GdCuAs2 (space group P4/nmm) / DFT (PBE) / average DOS within approximately ±0.2 eV of the Fermi level: 0.266 states/eV per atom / maximum local spin moment: 6.923 Bohr magnetons